amorphous In-Zn oxide (In:Zn = 1:2), Zn atom (neighbours O at 1.83, 1.83 and 2.00 Å; nearest metal Zn at 2.98 Å; 2.14 Å from the defect) at an O vacancy (charge +2; the missing O was bonded to 1 In and 3 Zn; nearest metals Zn at 2.1 Å, Zn at 2.3 Å, In at 2.6 Å, Zn at 2.9 Å and Zn at 2.9 Å) / r2SCAN (remark: not checked against measurements; a learned potential made the glass; without the cell's charged background, about 0.2 eV higher per unit of positive charge; with the core hole its sign may differ) / initial-state Zn 1s binding-energy shift (relative to its element's mean in the defect-free film) 1.07 eV / initial-state Zn 1s binding-energy shift (relative to the same atom without the defect) 0.98 eV
amorphous In-Zn-O with In:Zn = 1:3, Zn atom (bonded to 4 O; 2.38 Å from the defect) at interstitial H (charge +1; as a hydroxyl; nearest metals Zn at 2.4 Å, Zn at 2.5 Å, Zn at 2.7 Å, In at 2.8 Å and Zn at 3.0 Å) / r2SCAN (remark: not checked against measurements; a learned potential made the glass; without the cell's charged background, about 0.2 eV higher per unit of positive charge; with the core hole its sign may differ) / initial-state Zn 1s binding-energy shift (relative to its element's mean in the defect-free film) -0.02 eV / initial-state Zn 1s binding-energy shift (relative to the same atom without the defect) 0.30 eV
amorphous In-Zn-O with In:Zn = 1:5, Zn atom (bonded to 4 O; 3.73 Å from the defect) at an O vacancy (charge 0; the missing O was bonded to 1 In and 3 Zn; nearest metals In at 2.1 Å, Zn at 2.2 Å, Zn at 2.5 Å, Zn at 2.7 Å and Zn at 3.1 Å) / r2SCAN (remark: not checked against measurements; a learned potential made the glass; it may ionize in a larger cell; with the core hole its sign may differ) / initial-state Zn 1s binding-energy shift (relative to its element's mean in the defect-free film) 0.18 eV / initial-state Zn 1s binding-energy shift (relative to the same atom without the defect) 0.07 eV
amorphous In-Ga-Zn-O (In:Ga:Zn = 5:1:6), Zn atom (bonded to 4 O and 1 H; to 5 O without the defect; 2.22 Å from the defect) at an O vacancy holding one H (charge +1; as H on metal; the missing O was bonded to 2 In and 2 Zn; nearest metals In at 1.8 Å, In at 2.1 Å, Zn at 2.4 Å, Zn at 2.7 Å and Zn at 2.9 Å) / r2SCAN (remark: not checked against measurements; a learned potential made the glass; includes a lasting rearrangement of the glass; without the cell's charged background, about 0.2 eV higher per unit of positive charge; with the core hole its sign may differ) / initial-state Zn 1s binding-energy shift (relative to its element's mean in the defect-free film) 0.10 eV / initial-state Zn 1s binding-energy shift (relative to the same atom without the defect) 0.48 eV